DFT results

| crystal | case | functional | result |
|---|---|---|---|
| gaseous NiCl2(NH2Me) | - | PBE0-D3(BJ) | Ni-Cl distance (centre to ligand) 2.126 Å; Ni-N distance (centre to ligand) 2.018 Å; intrinsic atomic orbital charge on the central Ni 1.14 e; Bader charge on the central Ni 1.08 e |
| the gas-phase silylation Ni(tmeda)Cl2 + Si2H6 → Ni(tmeda)(SiH3)Cl + SiH3Cl | tmeda: tetramethylethylenediamine | ωB97X-D3(BJ) | Ni-Cl distance (reacting bond in the first reactant) 2.21 Å; Ni-Cl Mayer bond order (reacting bond in the first reactant) 0.83; Hirshfeld charge on the Ni in the first reactant 0.28 e; Si-Si distance (reacting bond in the second reactant) 2.33 Å; Si-Si Mayer bond order (reacting bond in the second reactant) 0.95; Hirshfeld charge on the Si at the reaction site in the second reactant 0.2 e |